Simulation summary

| formula | functional | interfacial energy σ [J m⁻²] |
|---|---|---|
| HfMo2 on 4H-SiC(0001) | r2SCAN | 0.58 |
| Mo in contact with AlN(0001) | r2SCAN | 2.92 |
| WSi2 in contact with Si(001), with Bi segregation | r2SCAN | 1.84 |
| Y5Sn3 in contact with GaP(001) | r2SCAN | -0.46 |
| Mo2B on β-Ga2O3(100) | r2SCAN | 2.17 |
| ScSi in contact with Si(001), with B segregation | r2SCAN | 1.07 |
| ScNi2 in contact with Ga2AsSb(110) | r2SCAN | 0.13 |
| RuZn3 in contact with β-Ga2O3(100) | r2SCAN | 1.21 |
| LaRh3 on AlN(10-10) | r2SCAN | 1.52 |
| TiAl3 in contact with c-BN(110) | r2SCAN | 3.23 |
| ZrRu2 in contact with CdSe(0001) | r2SCAN | 0.20 |
| PdCu in contact with AlGaN2(000-1) | r2SCAN | 1.68 |
| Lu3Si5 in contact with Si(111), with Ga segregation | r2SCAN | 0.23 |
| Sc3In in contact with ZnO(000-1) | r2SCAN | -7.76 |
| LaPd3 on InP(001) | r2SCAN | -0.63 |
| TaPt2 in contact with BeTe(001) | r2SCAN | 1.21 |